First-principles data

PBEsol on r2SCAN geometries gives solute Ru atoms in B$_2$Ti in P6/mmm, #191 (Δμ$_i$ ≤ 0 and vacancy E$_f$ ≥ 0 as the only bounds on the rich limits, no limits from other compounds) (remark: the same calculation in r2SCAN missed its lab check; may not be converged with the cell's size; this route is in doubt) an activation energy for Ti-vacancy-mediated diffusion at equilibrium under Ti-rich conditions, referenced to the most stable site of 10.70 eV and a Q (V_Ti mechanism, equilibrium, B-rich, from the most stable site) of 7.32 eV. r2SCAN gives solute Mo atoms in NTi$_2$ in P4$_2$/mnm, #136 (Δμ$_i$ ≤ 0 and vacancy E$_f$ ≥ 0 as the only bounds on the rich limits, no limits from other compounds) (remark: this method missed its lab check) an activation energy for Ti-vacancy-mediated diffusion at equilibrium under Ti-rich conditions, referenced to the most stable site of 6.88 eV and a Q (V_Ti mechanism, equilibrium, N-rich, from the most stable site) of 4.68 eV.